Calculated properties

Task: estimate the ωB97M-V//r²SCAN+rVV10 result for the reaction O-H* + MoO2Cl2 → O-MoO2Cl* + HCl at a full inhibitor layer of trimethoxy(phenyl)silane (bound by SiPh(OMe)3 + H* → SiC8H11O2* + CH4O; 2.1 per nm²) on non-crystalline SiO2 with 4.1 surface OH groups per square nanometer (slab cell with a surface area of 1.45 nm²) (remark: not checked against measurements; one patch of a glass that a learned potential made; the slab has a lower form).
Answer: ΔE‡ relative to the separated reactants -0.23 eV, activation barrier from the adsorbed state 0.57 eV, ΔE_rxn (separated reactants → adsorbed products) -0.57 eV and overall energy change of reaction from isolated reactants to isolated products -0.29 eV

Q: What does HSE06 ΔSCF on r²SCAN geometries give for a Ga atom (neighbours O at 1.84, 1.85, 1.86, 2.08 and 2.11 Å; nearest metal Zn at 2.87 Å; 2.54 Å from the defect) at interstitial H (charge +1; as a hydroxyl; nearest metals Zn at 2.5 Å, Ga at 2.5 Å, In at 2.6 Å, Ga at 2.7 Å and In at 2.8 Å) in amorphous In-Ga-Zn oxide (In:Ga:Zn = 2:1:1) (remark: not checked against measurements; a learned potential made the glass; without the cell's charged background, about 0.2 eV higher per unit of positive charge)?
A: The Ga 2p XPS binding energy shift vs. the mean over Ga atoms in the defect-free film is 0.13 eV.

Task: estimate the r²SCAN result for beta-Ta2H (C222) (r2SCAN structure, axes a < b < c).
Answer: ballistic conductance per unit area across the (111) plane 0.840 ×10¹⁵ S/m²

Task: estimate the HISS result for interstitial O in amorphous In-Zn oxide (In:Zn = 1:2) (remark: a learned potential made the glass; not checked against measurements, and a related check on crystals missed).
Answer: standard deviation over sites of the Fermi level at which charge states 0 and -2 have equal formation energy 0.31 eV and standard deviation of ε(0/-2) − E_VBM across sites 0.28 eV

Task: estimate the r²SCAN result for an O atom (bonded to 1 In, 1 Ga and 2 Zn; 3.34 Å from the defect) at an O vacancy holding one H (charge +1; as H on metal; the missing O was bonded to 1 In, 1 Ga and 1 Zn; nearest metals Ga at 1.7 Å, Zn at 2.1 Å, In at 2.3 Å, Zn at 2.8 Å and Zn at 3.0 Å) in InGaZnO4 (amorphous) (remark: such values missed their lab check; a learned potential made the glass; the sign means little, as η is near 1).
Answer: ¹⁷O quadrupolar coupling constant C_Q 3.41 MHz and EFG asymmetry parameter η 0.97

Q: What does LAK + Landauer transport give for C at the Σ5 (210)[001] symmetric tilt grain boundary in fcc Cu (interstitial, 7.0 solute atoms per nm²) (remark: the same calculation in r2SCAN missed its lab check on pure metals' clean boundaries)?
A: The ΔγGB (specific resistance change from the clean GB) is 0.518 fΩ m², the ASR (area-specific resistance) is 0.664 fΩ m², the ⟨R⟩, average electron reflection probability is 43.4 % and the area-normalized Landauer conductance is 0.6532 ×10¹⁵ S/m².

Task: estimate the PBE0-D3(BJ)/SMD//B3LYP-D4 result for the aqueous cleavage of the Si-Si bond of Si(SiH3)(PH2)(OH)-SiH3 (a cluster model of silicon with phosphorus) by F⁻ (3 additional explicit water molecules, 1 M etchant, associative mechanism) (remark: this method missed its lab check; the change with temperature is unreliable).
Answer: log10 k (Eyring, per bond, k in s⁻¹, 80 °C, 1 M etchant) 0.4

Q: What does r²SCAN+rVV10 give for tricarbonyl(trimethylenemethane)ruthenium adsorbed on a full inhibitor layer of aniline (bound by aniline → C6H6N* + H*; 2.7 per nm²) on bare NiSi(010), in the setting Pnma, whose b is the shortest axis (1.13 nm² cell) (remark: not checked against measurements; the slab has a lower form)?
A: The adsorption energy for molecular (undissociated) adsorption, negative if favourable is -0.80 eV.

Q: What does optB88-vdW on rev-vdW-DF2 geometries give for an ordered monolayer of the alkene C14H12 (Si-H* + R-CH=CH2 → Si-CH2CH2R*, R = biphenyl-4-yl) on Si(111) with every atop Si site capped by one H atom (areal density 3.13 nm⁻², 2-molecule supercell) (remark: this kind of calculation missed its lab check; such changes were mostly too negative)?
A: The coating-induced work function change Δφ from the vacuum level shift under flat-band conditions is -0.37 eV.

Task: estimate the HISS result for one added water molecule (whole or as two hydroxyls) in amorphous In-Ga-Zn oxide (In:Ga:Zn = 2:1:3) (remark: a learned potential made the glass; not checked against measurements, and a related check on crystals missed).
Answer: standard deviation over sites beside voids of the energy as two hydroxyls less that as the whole molecule 0.65 eV

Task: estimate the RPBE//r²SCAN+rVV10 result for the removal of one surface atom as AlI3(g) on RuAl(110) surface carrying 4.0 adsorbed iodine atoms per nm², with no adsorbates beforehand (A = 1.00 nm² per surface cell) (remark: not checked against measurements; an upper bound; r2SCAN+rVV10's magnetism here may be an artefact).
Answer: removal energy at the easiest site found, with any ligands taken from the surface 5.17 eV

Task: estimate the harmonic transition-state theory on r²SCAN+rVV10//rev-vdW-DF2 result for the surface step HCl* + O* → OH* + Cl* over Co/Si-terminated CoSi2(110) (remark: the same calculation in rev-vdW-DF2 missed its lab check on barriers; a lower minimum lies just before the saddle).
Answer: common logarithm of the rate constant of the forward reaction in s⁻¹ per site, at 200 °C and unit coverages 13.0, common logarithm of the rate constant of the forward reaction in s⁻¹ per site, at 300 °C and unit coverages 13.1 and common logarithm of the rate constant of the forward reaction in s⁻¹ per site, at 400 °C and unit coverages 13.1

Task: estimate the LAK on r²SCAN geometries result for an O atom (bonded to 1 Ga and 2 Zn; to 1 In, 1 Ga and 1 Zn without the defect; 3.57 Å from the defect) at interstitial H (charge +1; as a hydroxyl; nearest metals In at 2.5 Å, Zn at 2.5 Å, Zn at 2.5 Å, Zn at 2.7 Å and In at 2.8 Å) in non-crystalline In–Ga–Zn oxide with [In]:[Ga]:[Zn] = 1:1:4 (remark: such values missed their lab check; a learned potential made the glass; includes a lasting rearrangement of the glass).
Answer: ¹⁷O quadrupolar coupling constant C_Q 3.76 MHz

Q: What does r²SCAN give for a single Ru impurity in hydrogenated a-SiC with 42% H (q = +2, average of the lowest-energy sites of the cells) (remark: this method missed its lab check; the glass is a bond-switching model)?
A: The minimum interatomic distance to Ru is 1.61 Å.

Q: What does r²SCAN+rVV10 give for monolayer WS2 with an adsorbed Ni_4 cluster (adsorption only, no surface reaction) (remark: this method missed its lab check)?
A: The energy of the heaped or upright form less the flat-lying form is 0.29 eV.

Q: What does r²SCAN+rVV10//rev-vdW-DF2 give for SiBr3N(CH3)2 adsorbed on Si-terminated TaSi2(10-12) (remark: the same calculation in rev-vdW-DF2 missed its lab check on binding energies)?
A: The Gibbs adsorption energy within the harmonic approximation at 200 °C and 10 Pa is 0.64 eV, the Gibbs adsorption energy within the harmonic approximation at 300 °C and 10 Pa is 0.93 eV and the Gibbs adsorption energy within the harmonic approximation at 400 °C and 10 Pa is 1.21 eV.